Computed values

formula & space group & theory & result \\
\hline
Nb3CS3 & P21/m & r2SCAN & avg. Bader vol. (Nb) 12.3 Å^3; avg. Bader vol. (C) 11.7 Å^3; avg. Bader vol. (S) 22.0 Å^3 \\
CaAg2Zn9 & R-3m & r2SCAN & ρλ figure of merit along the worst transport axis 26.2 ×10⁻¹⁶ Ω m² \\
NaZn4As3 & R-3m & r2SCAN shifted to the HSE06 gap & refractive index for 589 nm light polarised normal to the c axis 4.44; n (E ∥ c, λ = 589 nm) 3.97 \\
Ti2Se3S & Pm & r2SCAN+rVV10 & interband ε2 at 0.5 eV 5.2; interband ε2 at 0.75 eV 11; interband ε2 at 1 eV 12; interband ε2 at 1.25 eV 15; interband ε2 at 1.5 eV 23; interband ε2 at 2 eV 11 \\